DFT results

MoSi2 (space group P6_222), C40 structure, in tension along [0001], other stresses relaxed
functional: DFT (r2SCAN)
remark: treated as a metal, though r2SCAN gives it a small gap
transverse strain ε_[2-1-10] under an applied tensile strain of 1%: -0.2 %
transverse strain ε_[2-1-10] under an applied tensile strain of 2.5%: -0.6 %
transverse strain ε_[2-1-10] under an applied tensile strain of 5%: -1.1 %
transverse strain ε_[2-1-10] under an applied tensile strain of 7.5%: -1.6 %
transverse strain ε_[2-1-10] under an applied tensile strain of 10%: -2.0 %
transverse strain ε_[2-1-10] under an applied tensile strain of 12.5%: -2.4 %

Mo (space group Im-3m), ordered alloy with As on 1 of 16 Mo sites, neutral Mo15As cell of symmetry Pm-3m, in tension along [100], other stresses relaxed
functional: DFT (r2SCAN)
transverse strain ε⊥ orthogonal to [010] and the load under an applied tensile strain of 1%: -0.3 %
transverse strain ε⊥ orthogonal to [010] and the load under an applied tensile strain of 2.5%: -0.7 %
transverse strain ε⊥ orthogonal to [010] and the load under an applied tensile strain of 5%: -1.4 %
transverse strain ε⊥ orthogonal to [010] and the load under an applied tensile strain of 7.5%: -2.1 %
transverse strain ε⊥ orthogonal to [010] and the load under an applied tensile strain of 10%: -2.9 %
transverse strain ε⊥ orthogonal to [010] and the load under an applied tensile strain of 12.5%: -3.7 %

NbN (space group Fm-3m), in compression along [100], other stresses relaxed
functional: DFT (r2SCAN)
remark: in r2SCAN the structure is unstable, or nearly so, even before it's strained
lateral strain normal to both the load axis and [010] at 27% axial compression: 22.2 %
lateral strain normal to both the load axis and [010] at 28% axial compression: 23.8 %

BeO (space group P6_3mc), wurtzite structure, in tension along [10-10], other stresses relaxed
functional: DFT (r2SCAN)
transverse strain ε_[-12-10] under an applied tensile strain of 1%: -0.2 %
transverse strain ε_[-12-10] under an applied tensile strain of 2.5%: -0.5 %
transverse strain ε_[-12-10] under an applied tensile strain of 5%: -0.9 %
transverse strain ε_[-12-10] under an applied tensile strain of 7.5%: -1.2 %
transverse strain ε_[-12-10] under an applied tensile strain of 10%: -1.5 %
transverse strain ε_[-12-10] under an applied tensile strain of 12.5%: -1.6 %

Mo3Al (space group Pm-3n), Cr3Si-type structure, in tension along [111], other stresses relaxed
functional: DFT (r2SCAN)
transverse strain ε_[1-10] under an applied tensile strain of 15%: -3.6 %
transverse strain ε_[1-10] under an applied tensile strain of 17.5%: -4.1 %
transverse strain ε_[1-10] under an applied tensile strain of 20%: -4.7 %
transverse strain ε_[1-10] under an applied tensile strain of 22.5%: -5.2 %
transverse strain ε_[1-10] under an applied tensile strain of 25%: -5.8 %

BaF2 (space group Fm-3m), fluorite-type structure, in tension along [100], other stresses relaxed
functional: DFT (r2SCAN)
transverse strain ε⊥ orthogonal to [010] and the load under an applied tensile strain of 1%: -0.3 %
transverse strain ε⊥ orthogonal to [010] and the load under an applied tensile strain of 2.5%: -0.8 %
transverse strain ε⊥ orthogonal to [010] and the load under an applied tensile strain of 5%: -1.6 %
transverse strain ε⊥ orthogonal to [010] and the load under an applied tensile strain of 7.5%: -2.3 %
transverse strain ε⊥ orthogonal to [010] and the load under an applied tensile strain of 10%: -3.0 %
transverse strain ε⊥ orthogonal to [010] and the load under an applied tensile strain of 12.5%: -3.6 %

MgAl2O4 (space group Fd-3m), spinel structure, in tension along [110], other stresses relaxed
functional: DFT (r2SCAN)
remark: past the first instability in r2SCAN
transverse strain ε_[001] under an applied tensile strain of 17.5%: -13.5 %
transverse strain ε_[001] under an applied tensile strain of 20%: -14.7 %
transverse strain ε_[001] under an applied tensile strain of 22.5%: -15.8 %
transverse strain ε_[001] under an applied tensile strain of 25%: -16.5 %
transverse strain ε_[001] under an applied tensile strain of 27.5%: -17.1 %
transverse strain ε_[001] under an applied tensile strain of 30%: -17.7 %

InP (space group F-43m), ordered alloy with Sn substituting for 1 of 8 In atoms, neutral In7SnP8 cell of symmetry F-43m, in tension along [111], other stresses relaxed
functional: DFT (r2SCAN)
transverse strain ε_[1-10] under an applied tensile strain of 1%: -0.3 %
transverse strain ε_[1-10] under an applied tensile strain of 2.5%: -0.8 %
transverse strain ε_[1-10] under an applied tensile strain of 5%: -1.4 %
transverse strain ε_[1-10] under an applied tensile strain of 7.5%: -1.9 %
transverse strain ε_[1-10] under an applied tensile strain of 10%: -2.3 %
transverse strain ε_[1-10] under an applied tensile strain of 12.5%: -2.6 %

Ni2Si (space group Pnma), Co2Si-type structure, axes b < a < c, in tension along [001], other stresses relaxed
functional: DFT (r2SCAN)
transverse strain ε_[100] under an applied tensile strain of 1%: -0.5 %
transverse strain ε_[100] under an applied tensile strain of 2.5%: -1.1 %
transverse strain ε_[100] under an applied tensile strain of 5%: -1.9 %
transverse strain ε_[100] under an applied tensile strain of 7.5%: -2.7 %
transverse strain ε_[100] under an applied tensile strain of 10%: -3.2 %
transverse strain ε_[100] under an applied tensile strain of 12.5%: -3.6 %

Re (space group P6_3/mmc), in tension along [10-10], other stresses relaxed
functional: DFT (r2SCAN)
remark: in r2SCAN the structure is unstable, or nearly so, even before it's strained
transverse strain ε_[-12-10] under an applied tensile strain of 15%: -3.1 %
transverse strain ε_[-12-10] under an applied tensile strain of 17.5%: -3.3 %
transverse strain ε_[-12-10] under an applied tensile strain of 20%: -3.4 %
transverse strain ε_[-12-10] under an applied tensile strain of 22.5%: -3.4 %
transverse strain ε_[-12-10] under an applied tensile strain of 25%: -3.3 %
transverse strain ε_[-12-10] under an applied tensile strain of 27.5%: -3.1 %

ZrN (space group Fm-3m), under a constant hydrostatic pressure of 4 GPa, in tension along [100], other stresses relaxed, stress and strain counted from the hydrostatic state
functional: DFT (r2SCAN)
remark: past the first instability in r2SCAN
transverse strain ε⊥ orthogonal to [010] and the load under an applied tensile strain of 10%: -1.4 %
transverse strain ε⊥ orthogonal to [010] and the load under an applied tensile strain of 12.5%: -1.7 %
transverse strain ε⊥ orthogonal to [010] and the load under an applied tensile strain of 15%: -2.1 %
transverse strain ε⊥ orthogonal to [010] and the load under an applied tensile strain of 17.5%: -2.4 %

NiSi2 (space group Fm-3m), fluorite-type structure, in tension along [100], other stresses relaxed
functional: DFT (r2SCAN)
transverse strain ε_[010] under an applied tensile strain of 30%: -7.8 %
transverse strain ε_[010] under an applied tensile strain of 32.5%: -8.3 %
transverse strain ε_[010] under an applied tensile strain of 35%: -8.7 %
transverse strain ε_[010] under an applied tensile strain of 37.5%: -9.0 %

TaN (space group P-62m), ε-phase structure, in tension along [0001], other stresses relaxed
functional: DFT (r2SCAN)
transverse strain ε⊥ orthogonal to [2-1-10] and the load under an applied tensile strain of 1%: -0.2 %
transverse strain ε⊥ orthogonal to [2-1-10] and the load under an applied tensile strain of 2.5%: -0.5 %
transverse strain ε⊥ orthogonal to [2-1-10] and the load under an applied tensile strain of 5%: -1.0 %
transverse strain ε⊥ orthogonal to [2-1-10] and the load under an applied tensile strain of 7.5%: -1.5 %
transverse strain ε⊥ orthogonal to [2-1-10] and the load under an applied tensile strain of 10%: -2.0 %
transverse strain ε⊥ orthogonal to [2-1-10] and the load under an applied tensile strain of 12.5%: -2.4 %

ZrB2 (space group P6/mmm), AlB2-type structure, in tension along [0001], other stresses relaxed
functional: DFT (r2SCAN)
transverse strain ε_[2-1-10] under an applied tensile strain of 15%: -2.2 %
transverse strain ε_[2-1-10] under an applied tensile strain of 17.5%: -2.4 %
transverse strain ε_[2-1-10] under an applied tensile strain of 20%: -2.6 %
transverse strain ε_[2-1-10] under an applied tensile strain of 22.5%: -2.8 %
transverse strain ε_[2-1-10] under an applied tensile strain of 25%: -3.0 %
transverse strain ε_[2-1-10] under an applied tensile strain of 27.5%: -3.2 %

SrF2 (space group Fm-3m), fluorite-type structure, in tension along [111], other stresses relaxed
functional: DFT (r2SCAN)
transverse strain ε⊥ orthogonal to [1-10] and the load under an applied tensile strain of 1%: -0.3 %
transverse strain ε⊥ orthogonal to [1-10] and the load under an applied tensile strain of 2.5%: -0.7 %
transverse strain ε⊥ orthogonal to [1-10] and the load under an applied tensile strain of 5%: -1.4 %
transverse strain ε⊥ orthogonal to [1-10] and the load under an applied tensile strain of 7.5%: -2.0 %
transverse strain ε⊥ orthogonal to [1-10] and the load under an applied tensile strain of 10%: -2.6 %
transverse strain ε⊥ orthogonal to [1-10] and the load under an applied tensile strain of 12.5%: -3.0 %

GaN (space group P6_3mc), ordered alloy with Al substituting for 1 of 8 Ga atoms, wurtzite structure, neutral Ga7AlN8 cell of symmetry P3m1, in tension along [0001], other stresses relaxed
functional: DFT (r2SCAN)
transverse strain ε_[2-1-10] under an applied tensile strain of 13.4%: -1.3 %
transverse strain ε_[2-1-10] under an applied tensile strain of 15%: -1.2 %
transverse strain ε_[2-1-10] under an applied tensile strain of 17.5%: -0.7 %

Ge (space group Fd-3m), ordered alloy with Zn substituting for 1 of 16 Ge atoms, neutral Ge15Zn cell of symmetry F-43m, in tension along [111], other stresses relaxed
functional: DFT (r2SCAN)
transverse strain ε⊥ orthogonal to [1-10] and the load under an applied tensile strain of 1%: -0.2 %
transverse strain ε⊥ orthogonal to [1-10] and the load under an applied tensile strain of 2.5%: -0.6 %
transverse strain ε⊥ orthogonal to [1-10] and the load under an applied tensile strain of 5%: -1.1 %
transverse strain ε⊥ orthogonal to [1-10] and the load under an applied tensile strain of 7.5%: -1.5 %
transverse strain ε⊥ orthogonal to [1-10] and the load under an applied tensile strain of 10%: -1.8 %
transverse strain ε⊥ orthogonal to [1-10] and the load under an applied tensile strain of 12.5%: -2.1 %

Al3Sc (space group Pm-3m), L12 structure, under a constant hydrostatic pressure of 4 GPa, in tension along [100], other stresses relaxed, stress and strain counted from the hydrostatic state
functional: DFT (r2SCAN)
remark: past the first instability in r2SCAN
transverse strain ε_[010] under an applied tensile strain of 15%: -2.3 %
transverse strain ε_[010] under an applied tensile strain of 17.5%: -2.6 %
transverse strain ε_[010] under an applied tensile strain of 20%: -2.9 %
transverse strain ε_[010] under an applied tensile strain of 22.5%: -3.0 %
transverse strain ε_[010] under an applied tensile strain of 25%: -3.3 %
transverse strain ε_[010] under an applied tensile strain of 27.5%: -3.5 %

TaAl3 (space group I4/mmm), D022 structure, under a constant hydrostatic pressure of 4 GPa, in tension along [100], other stresses relaxed, stress and strain counted from the hydrostatic state
functional: DFT (r2SCAN)
remark: past the first instability in r2SCAN
transverse strain ε⊥ orthogonal to [010] and the load under an applied tensile strain of 13.8%: -0.1 %
transverse strain ε⊥ orthogonal to [010] and the load under an applied tensile strain of 14.6%: 0.1 %
transverse strain ε⊥ orthogonal to [010] and the load under an applied tensile strain of 15%: 0.3 %
transverse strain ε⊥ orthogonal to [010] and the load under an applied tensile strain of 15.6%: 0.7 %
transverse strain ε⊥ orthogonal to [010] and the load under an applied tensile strain of 16.2%: 1.8 %
transverse strain ε⊥ orthogonal to [010] and the load under an applied tensile strain of 17.5%: 6.8 %

CdS (space group F-43m), in tension along [111], other stresses relaxed
functional: DFT (r2SCAN)
transverse strain ε⊥ orthogonal to [1-10] and the load under an applied tensile strain of 15%: -3.5 %
transverse strain ε⊥ orthogonal to [1-10] and the load under an applied tensile strain of 16.7%: -3.5 %
transverse strain ε⊥ orthogonal to [1-10] and the load under an applied tensile strain of 17.5%: -3.4 %
transverse strain ε⊥ orthogonal to [1-10] and the load under an applied tensile strain of 18.1%: -3.3 %
transverse strain ε⊥ orthogonal to [1-10] and the load under an applied tensile strain of 18.8%: -3.1 %
transverse strain ε⊥ orthogonal to [1-10] and the load under an applied tensile strain of 20%: -2.6 %

PtAl2 (space group Fm-3m), fluorite-type structure, in tension along [221], other stresses relaxed
functional: DFT (r2SCAN)
remark: past the first instability in r2SCAN
transverse strain ε⊥ orthogonal to [1-10] and the load under an applied tensile strain of 12.5%: -6.8 %
transverse strain ε⊥ orthogonal to [1-10] and the load under an applied tensile strain of 15%: -8.5 %
transverse strain ε⊥ orthogonal to [1-10] and the load under an applied tensile strain of 17.5%: -10.4 %
transverse strain ε⊥ orthogonal to [1-10] and the load under an applied tensile strain of 18.8%: -11.3 %
transverse strain ε⊥ orthogonal to [1-10] and the load under an applied tensile strain of 20%: -12.2 %
transverse strain ε⊥ orthogonal to [1-10] and the load under an applied tensile strain of 22.5%: -13.3 %

HfSi2 (space group Cmcm), C49 structure, axes c < a < b, in tension along [010], other stresses relaxed
functional: DFT (r2SCAN)
transverse strain ε⊥ orthogonal to [100] and the load under an applied tensile strain of 1%: -0.2 %
transverse strain ε⊥ orthogonal to [100] and the load under an applied tensile strain of 2.5%: -0.4 %
transverse strain ε⊥ orthogonal to [100] and the load under an applied tensile strain of 5%: -0.8 %
transverse strain ε⊥ orthogonal to [100] and the load under an applied tensile strain of 7.5%: -1.2 %
transverse strain ε⊥ orthogonal to [100] and the load under an applied tensile strain of 10%: -1.7 %
transverse strain ε⊥ orthogonal to [100] and the load under an applied tensile strain of 12.5%: -2.3 %

Ru (space group P6_3/mmc), ordered alloy with Al substituting for 1 of 16 Ru atoms, neutral Ru15Al cell of symmetry P-6m2, in tension along [0001], other stresses relaxed
functional: DFT (r2SCAN)
remark: run without spin, though a magnetic state lies lower at the highest stress
transverse strain ε_[2-1-10] under an applied tensile strain of 15%: -2.9 %
transverse strain ε_[2-1-10] under an applied tensile strain of 17.5%: -3.3 %

TiSi2 (space group P6222), C40 structure, in tension along [0001], other stresses relaxed
functional: DFT (r2SCAN)
remark: past the first instability in r2SCAN
transverse strain ε_[2-1-10] under an applied tensile strain of 12.5%: -0.8 %
transverse strain ε_[2-1-10] under an applied tensile strain of 15%: -0.9 %
transverse strain ε_[2-1-10] under an applied tensile strain of 17.5%: -1.0 %
transverse strain ε_[2-1-10] under an applied tensile strain of 20%: -1.3 %
transverse strain ε_[2-1-10] under an applied tensile strain of 22.5%: -1.5 %
transverse strain ε_[2-1-10] under an applied tensile strain of 25%: -1.8 %

TiAl3 (space group I4/mmm), D022 structure, in tension along [100], other stresses relaxed
functional: DFT (r2SCAN)
transverse strain ε⊥ orthogonal to [010] and the load under an applied tensile strain of 1%: -0.1 %
transverse strain ε⊥ orthogonal to [010] and the load under an applied tensile strain of 2.5%: -0.2 %
transverse strain ε⊥ orthogonal to [010] and the load under an applied tensile strain of 5%: -0.4 %
transverse strain ε⊥ orthogonal to [010] and the load under an applied tensile strain of 7.5%: -0.3 %
transverse strain ε⊥ orthogonal to [010] and the load under an applied tensile strain of 10%: -0.2 %
transverse strain ε⊥ orthogonal to [010] and the load under an applied tensile strain of 12.5%: 0.5 %

RuSi (space group Pm-3m), under a constant hydrostatic pressure of 4 GPa, in tension along [111], other stresses relaxed, stress and strain counted from the hydrostatic state
functional: DFT (r2SCAN)
transverse strain ε_[1-10] under an applied tensile strain of 1%: -0.4 %
transverse strain ε_[1-10] under an applied tensile strain of 2.5%: -0.8 %
transverse strain ε_[1-10] under an applied tensile strain of 5%: -1.6 %
transverse strain ε_[1-10] under an applied tensile strain of 7.5%: -2.2 %

Si (space group P63/mmc), hexagonal-diamond structure, in tension along [0001], other stresses relaxed
functional: DFT (r2SCAN)
transverse strain ε⊥ orthogonal to [2-1-10] and the load under an applied tensile strain of 1%: -0.1 %
transverse strain ε⊥ orthogonal to [2-1-10] and the load under an applied tensile strain of 2.5%: -0.3 %
transverse strain ε⊥ orthogonal to [2-1-10] and the load under an applied tensile strain of 5%: -0.6 %
transverse strain ε⊥ orthogonal to [2-1-10] and the load under an applied tensile strain of 7.5%: -0.8 %
transverse strain ε⊥ orthogonal to [2-1-10] and the load under an applied tensile strain of 10%: -1.0 %
transverse strain ε⊥ orthogonal to [2-1-10] and the load under an applied tensile strain of 12.5%: -1.1 %

IrSi (space group Pnma), MnP-type structure, axes b < a < c, in tension along [010], other stresses relaxed
functional: DFT (r2SCAN)
remark: past the first instability in r2SCAN
transverse strain ε_[100] under an applied tensile strain of 30%: -3.1 %

Cu (space group Fm-3m), ordered alloy with Bi on 1 of 16 Cu sites, neutral Cu15Bi cell of symmetry Im-3m, in tension along [110], other stresses relaxed
functional: DFT (r2SCAN)
transverse strain ε_[001] under an applied tensile strain of 1%: -0.9 %
transverse strain ε_[001] under an applied tensile strain of 2.5%: -2.2 %
transverse strain ε_[001] under an applied tensile strain of 5%: -4.7 %
transverse strain ε_[001] under an applied tensile strain of 6.2%: -5.9 %
transverse strain ε_[001] under an applied tensile strain of 6.9%: -6.6 %
transverse strain ε_[001] under an applied tensile strain of 7.5%: -7.3 %

NiAl (space group Pm-3m), in tension along [221], other stresses relaxed
functional: DFT (r2SCAN)
remark: past the first instability in r2SCAN
transverse strain ε⊥ orthogonal to [1-10] and the load under an applied tensile strain of 25%: -9.4 %

NbAl3 (space group I4/mmm), D022 structure, under a constant hydrostatic pressure of 8 GPa, in tension along [001], other stresses relaxed, stress and strain counted from the hydrostatic state
functional: DFT (r2SCAN)
transverse strain ε⊥ orthogonal to [100] and the load under an applied tensile strain of 1%: -0.2 %
transverse strain ε⊥ orthogonal to [100] and the load under an applied tensile strain of 2.5%: -0.4 %
transverse strain ε⊥ orthogonal to [100] and the load under an applied tensile strain of 5%: -0.7 %
transverse strain ε⊥ orthogonal to [100] and the load under an applied tensile strain of 7.5%: -0.9 %
transverse strain ε⊥ orthogonal to [100] and the load under an applied tensile strain of 10%: -1.1 %
transverse strain ε⊥ orthogonal to [100] and the load under an applied tensile strain of 12.5%: -1.3 %

WC (space group P-6m2), WC-type structure, in compression along [0001], other stresses relaxed
functional: DFT (r2SCAN)
lateral strain normal to both the load axis and [2-1-10] at 12% axial compression: 2.9 %
lateral strain normal to both the load axis and [2-1-10] at 14% axial compression: 3.6 %
lateral strain normal to both the load axis and [2-1-10] at 16% axial compression: 4.5 %
lateral strain normal to both the load axis and [2-1-10] at 18% axial compression: 5.9 %
lateral strain normal to both the load axis and [2-1-10] at 19% axial compression: 7.2 %
lateral strain normal to both the load axis and [2-1-10] at 20% axial compression: 8.6 %